{"formula": "I4/mmm Rb2CaH4(001) on P63/mmc MoTe2(0001)", "xc": "r2SCAN+rVV10 with HSE06 band edges", "valence-band offset (film minus the substrate) [eV]": -0.200, "conduction-band offset (film minus the substrate) [eV]": 3.02}
{"formula": "monoclinic HfZrO₄(001) [ferroelectric hafnia (100)] on c-BN(100)", "xc": "r2SCAN+rVV10 with HSE06 band edges", "valence-band offset (film minus the substrate) [eV]": -1.69, "conduction-band offset (film minus the substrate) [eV]": -1.76}
{"formula": "GdAlO₃(001) on InAs(110)", "xc": "r2SCAN+rVV10 with HSE06 band edges", "remark": "4f levels left out", "valence-band offset (film minus the substrate) [eV]": -3.20, "conduction-band offset (film minus the substrate) [eV]": 3.35}
{"formula": "P(010) on CaO₂(001)", "xc": "r2SCAN+rVV10 with HSE06 band edges", "valence-band offset (film minus the substrate) [eV]": 1.28, "conduction-band offset (film minus the substrate) [eV]": -3.44}
{"formula": "rhombohedral InSe(0001) on BAs(110), coincidence cell 3", "xc": "r2SCAN+rVV10 with HSE06 band edges", "valence-band offset (film minus the substrate) [eV]": -0.162, "conduction-band offset (film minus the substrate) [eV]": -0.793}
{"formula": "Pnnm In4Se3(010) on I4/mmm Ba2ZnN2(001)", "xc": "r2SCAN+rVV10 with HSE06 band edges", "valence-band offset (film minus the substrate) [eV]": -0.234, "conduction-band offset (film minus the substrate) [eV]": -0.794}
{"formula": "Pnma YF3(010) on P-4m2 InGaSb2(100) [zincblende (110)]", "xc": "r2SCAN+rVV10 with HSE06 band edges", "valence-band offset (film minus the substrate) [eV]": -6.45, "conduction-band offset (film minus the substrate) [eV]": 3.75}
{"formula": "BiOBr(001) on SnO₂(100)", "xc": "r2SCAN+rVV10 with HSE06 band edges", "valence-band offset (film minus the substrate) [eV]": 1.38, "conduction-band offset (film minus the substrate) [eV]": 1.32}
{"formula": "Fm-3m ScN(100) on P-3m1 MgBr2(0001)", "xc": "r2SCAN+rVV10 with HSE06 band edges", "valence-band offset (film minus the substrate) [eV]": 3.99, "conduction-band offset (film minus the substrate) [eV]": -0.548}
{"formula": "R3m InSe(0001) on F-43m BeTe(110), fit 3", "xc": "r2SCAN+rVV10 with HSE06 band edges", "valence-band offset (film minus the substrate) [eV]": -0.139, "conduction-band offset (film minus the substrate) [eV]": -1.40}
{"formula": "CdCl₂(0001) on MgCN₂(011̄2)", "xc": "r2SCAN+rVV10 with HSE06 band edges", "valence-band offset (film minus the substrate) [eV]": -3.01, "conduction-band offset (film minus the substrate) [eV]": -3.18}
{"formula": "SnSe(010) [Cmcm] on SiC(100) [F4̄3m], coincidence cell 2", "xc": "r2SCAN+rVV10 with HSE06 band edges", "valence-band offset (film minus the substrate) [eV]": 1.19, "conduction-band offset (film minus the substrate) [eV]": -0.540}
{"formula": "NaMgAs(001) on ZnFe₂O₄(100)", "xc": "r2SCAN+rVV10 with HSE06 band edges", "valence-band offset (film minus the substrate) [eV]": 1.73, "conduction-band offset (film minus the substrate) [eV]": 0.598}
{"formula": "ThCl₄(101) on Mg₂Sn(110)", "xc": "r2SCAN+rVV10 with HSE06 band edges", "valence-band offset (film minus the substrate) [eV]": -4.81, "conduction-band offset (film minus the substrate) [eV]": 0.232}
{"formula": "RbMnF₃(110) on AlAs(110)", "xc": "r2SCAN+rVV10 with HSE06 band edges", "valence-band offset (film minus the substrate) [eV]": -2.72, "conduction-band offset (film minus the substrate) [eV]": 0.784}
{"formula": "cubic GeTe(110) on Bi₂O₂Se(103)", "xc": "r2SCAN+rVV10 with HSE06 band edges", "valence-band offset (film minus the substrate) [eV]": 1.64, "conduction-band offset (film minus the substrate) [eV]": 0.969}
{"formula": "P4/mmm K2PdCl4(111) on Fd-3m Si(100)", "xc": "r2SCAN+rVV10 with HSE06 band edges", "valence-band offset (film minus the substrate) [eV]": -1.95, "conduction-band offset (film minus the substrate) [eV]": -0.0185}
{"formula": "InP(111)B on rhombohedral InSe(0001)", "xc": "r2SCAN+rVV10 with HSE06 band edges", "valence-band offset (film minus the substrate) [eV]": 1.09, "conduction-band offset (film minus the substrate) [eV]": 1.35}
{"formula": "C2/c PrNbO4(110) on Cmcm KCuO2(110)", "xc": "r2SCAN+rVV10 with HSE06 band edges", "remark": "4f levels left out", "valence-band offset (film minus the substrate) [eV]": 0.593, "conduction-band offset (film minus the substrate) [eV]": 2.89}
{"formula": "KI(110) on MoSe₂(0001)", "xc": "r2SCAN+rVV10 with HSE06 band edges", "valence-band offset (film minus the substrate) [eV]": -0.729, "conduction-band offset (film minus the substrate) [eV]": 2.58}
{"formula": "I4/mmm Ba2HfS4(001) on Fm-3m MgS(100)", "xc": "r2SCAN+rVV10 with HSE06 band edges", "valence-band offset (film minus the substrate) [eV]": 0.173, "conduction-band offset (film minus the substrate) [eV]": -2.04}
{"formula": "CaCN₂(011̄2) on Ca₃GeO(121), coincidence cell 2", "xc": "r2SCAN+rVV10 with HSE06 band edges", "valence-band offset (film minus the substrate) [eV]": -3.80, "conduction-band offset (film minus the substrate) [eV]": 0.445}
{"formula": "InAs(110) on GaSb(110)", "xc": "r2SCAN+rVV10 with HSE06 band edges", "valence-band offset (film minus the substrate) [eV]": -0.572, "conduction-band offset (film minus the substrate) [eV]": -0.896, "measured": "the interface of GaSb with InAs: valence band offset = 0.51 eV (in size), conduction band offset = 0.92 eV (in size)"}
{"formula": "F-43m AlAs(110) on P21/c XeF4(10-2)", "xc": "r2SCAN+rVV10 with HSE06 band edges", "valence-band offset (film minus the substrate) [eV]": 0.200, "conduction-band offset (film minus the substrate) [eV]": -2.47}